DFT results

We ran r²SCAN on tetragonal Ti3RuPd4 [P4/mmm] and found that its heat of formation is -0.67 eV per atom.